First-principles data

Compound & Case & Functional & Remark & Result \\
\hline
(Na, Nb) co-substituted perovskite CaTiO$_{3}$ (2 Na on Ca sites and 2 Nb on Ti sites per 8 formula units) & single SQS realization, relaxed to zero stress then held at constant strain, P1 symmetry, a ≤ b ≤ c in the pseudocubic frame, monodomain state at 0 K & r²SCAN+rVV10 with PBEsol's Born charges and ε∞ & this method missed its lab check; the perovskite cell's tilts and polarity may come from its cation order; the cell is polar, so this may be a frozen ferroelectric's response; its force constants are noisier than usual; r2SCAN+rVV10 overestimates undoped CaTiO3's permittivity & dielectric polarisation induced along a by a 1 MV cm⁻¹ field in the higher-permittivity sense 11.94 μC/cm2; a-axis stored energy density U at 1 MV/cm for the softer polarity 5.18 J/cm³ \\
Ba-substituted perovskite SrTiO$_{3}$ (4 Ba on Sr sites per 8 formula units) & one quasi-random cell, (110) film at -2% biaxial strain, space group Ama2, pseudocubic axes a ≤ b, single domain at 0 K and fixed strain & r²SCAN+rVV10 with PBEsol's Born charges and ε∞ & this method missed its lab check; for one orientation of the dopants; seems to include a switch that may be irreversible; the cell is polar, so this may be a frozen ferroelectric's response; r2SCAN+rVV10 missed a lab check of how strain shifts anatase's soft mode; omits the quantum motion that keeps real SrTiO3 non-polar & electric-field-induced polarisation at 1 MV/cm along the softer of the two film-normal directions 57.44 μC/cm2; volumetric energy storage density (ESD) at 1 MV/cm across the film thickness in the softer bias polarity 2.54 J/cm³ \\